MACE-MPA-0 (machine-learned potential) predicts that HfNbN2 (hafnium niobium nitride) in P4/mmm, #123 has a heat of formation of -1.39 eV per atom.